First-principles data

In2B2Al3P7 (R3m), fixed In2B2Al3As7 cell by r2SCAN → average distance from each atom to its closest neighbor 2.311 angstrom, mean first-shell distance at the P site 2.412 angstrom
CrPd3 (I4/mmm) by PBEsol → density of states within about 0.2 eV of the Fermi energy 1.320 states/eV per atom, spin polarization P close to the Fermi level 54.17 %, maximum atom-resolved spin moment 2.668 Bohr magnetons, magnetocrystalline anisotropy energy (positive for an easy axis) -0.001 meV atom⁻¹, E_MCA/V (easy axis positive) -0.008 MJ/m³, μ_orb of the most magnetic element 0.030 Bohr magnetons
Fe7Pd2 intermetallic (P-3m1) by EAM (force field) → polycrystalline shear modulus in the Voigt-Reuss-Hill approximation 69.38 GPa, E_VRH 184.7 GPa, C11 299.8 GPa, C12 135.2 GPa, C13 113.2 GPa, C33 320.9 GPa
BiPbSbB2O7 (R3), fixed BaBiSbB2O7 cell by PBEsol → CBM effective mass 0.59 m_e
AgAuNiSn (P3m1), at 2.5 GPa by r2SCAN-L → density of states within about 0.2 eV of the Fermi energy 0.395 states/eV per atom, mean Fermi speed 6.006 10⁵ m/s
In5GaAs3Sb3 (Pmm2), uniaxial [100] strain of +1.2% by HSE06 → calculated bandgap 0.18 eV
ordered Sr0.25Ca0.75Po (Pm-3m), biaxial ε∥ = +1%, (110) plane by PBEsol → strong optical absorption onset E_onset at 10 μm⁻¹ 2.282 eV, optical reflectivity at a wavelength of 589 nm 32.60 %, refractive index at a wavelength of 589 nm 3.638, imaginary part of the refractive index at 589 nm 0.284, refractive index at a wavelength of 193 nm 1.052, imaginary part of the refractive index at 193 nm 2.134
SrEuPd2As2 (strontium europium palladium arsenide) (Imm2) by PBEsol → theoretical density 7.551 g/cc, average distance from each atom to its closest neighbor 2.699 angstrom, cell parameter a 4.249 angstrom, lattice constant b 16.91 angstrom, c 7.375 angstrom, Eu-site bond length averaged over the 12 nearest neighbours 3.231 angstrom
Sc2SSe2 (C2/m) by evGW@r2SCAN → calculated bandgap 2.46 eV
LiAg2Cl3 (Cmmm) by PBEsol (remark: doubtful: it relaxed to a cell whose proportions differ from the given one's by over 8%) → low-frequency dielectric constant 40.7
Ti2Au3 intermetallic (Cmcm), fixed Ti2Pd3 cell by r2SCAN → total magnetic moment per atom 0.33 μB/atom
Au2In2Sb (gold indium antimonide) (P3m1), at 2 GPa by r2SCAN → density of states within about 0.2 eV of the Fermi energy 0.369 states/eV per atom
InBSbAs (Pmm2) by r2SCAN → V/N 23.1 Å³/atom
TiVMn2S8 (titanium vanadium manganese sulfide) (P-1), 33% unlike-species pairs, P-1 ordering by r2SCAN+rVV10 → V/N 18.4 Å³/atom
Re2GaC (P-6m2) by PET-OMAD-S (machine-learned potential) → enthalpy of formation 0.09 eV per atom
PF3 (trifluorophosphine) (P63), at 1 GPa by HSE06+D3(BJ) → calculated Eg (direct) 7.522 eV
Li3BiS4 (lithium bismuth sulfide) (I4/mmm) by PET-MAD-S 1.6 (machine-learned potential) → enthalpy of formation -0.78 eV per atom
Ti6C3S2 (C2/m), -1% biaxial strain in the (100) plane by PBEsol → V/N 12.7 Å³/atom
ordered Ta0.5Nb0.5Pd3 (P-6m2), biaxial ε∥ = -1%, (11-20) plane by BEEF-vdW → density of states within about 0.2 eV of the Fermi energy 0.545 states/eV per atom
Zr2Nb2Si3 (C2/m) by PET-OMat-S (machine-learned potential) → bulk modulus B0 133 GPa
MnPd2Sb (manganese palladium antimonide) (Fm-3m), fixed MnNi2Sb cell by LDA → density of states within about 0.2 eV of the Fermi energy 0.464 states/eV per atom, mean Fermi speed 5.561 10⁵ m/s, spin polarization P close to the Fermi level -20.14 %, maximum atom-resolved spin moment 3.346 Bohr magnetons
Sr3TiSnO7 (strontium titanium tin oxide) (I4mm) by MACE-MPA-0+D3(BJ) (machine-learned potential) (remark: without LO-TO splitting) → highest-frequency Γ mode without LO–TO splitting 757 cm⁻¹
NiAs-type NbS (P63/mmc), -1.5% uniaxial strain along [1-100] by LDA → density of states within about 0.2 eV of the Fermi energy 0.681 states/eV per atom, mean Fermi speed 5.091 10⁵ m/s
C7H3AtN4 (P21), at 1.5 GPa by r2SCAN+D3(BJ) (remark: doubtful) → CBM effective mass 6.25 m_e